Computed values

zinc-blende GaP [F-43m], Mg on Ga's site next to Zn on Ga's site, charge -1, spin 1/2, about Cs symmetry, nucleus: Zn with 4 P at 2.34 to 2.40 Å, part of the defect, 2.36 Å from the atom with the most spin by HSE (remark: probably depends on the cell's size; the isotropic part lacks core polarization) => ⁶⁷Zn Fermi contact parameter a -18.5 MHz, Zn-67 anisotropic HFCC A_dip (A∥ = A_iso + 2A_dip) 3.44 MHz
wurtzite ZnO [P63mc], Ag on Zn's site next to Ga on Zn's site, charge +1, spin 1/2, about C1 symmetry, nucleus: Zn with 4 O at 1.96 to 1.99 Å, 3.07 Å from the atom with the most spin by HSE (remark: the isotropic part lacks core polarization) => ⁶⁷Zn Fermi contact parameter a -5.69 MHz, Zn-67 anisotropic HFCC A_dip (A∥ = A_iso + 2A_dip) 0.78 MHz
wurtzite GaN [P63mc], Li on Ga's site next to Zn on Ga's site, charge -1, spin 1, about Cs symmetry, nucleus: Zn with 4 N at 2.00 to 2.03 Å, part of the defect, 3.29 Å from the atom with the most spin by PBEsol on HSE06 geometries (remark: the isotropic part lacks core polarization) => ⁶⁷Zn Fermi contact parameter a -10.2 MHz, Zn-67 anisotropic HFCC A_dip (A∥ = A_iso + 2A_dip) -2.41 MHz